Calculated properties

Q: What does DFT (r2SCAN) give for Pt₃Ag₂ (P-3m1)?
A: The Pt 5d PDOS per atom integrated over occupied states is 9.0, the normalized first moment of the occupied Pt 5d projected density of states about EF is -2.86 eV, the Ag 4d PDOS per atom integrated over occupied states is 9.8 and the normalized first moment of the occupied Ag 4d projected density of states about EF is -4.43 eV.

Q: What does DFT (r2SCAN) give for Y₂Fe (C2/m)?
A: The D(EF) is 0.73 per eV per atom.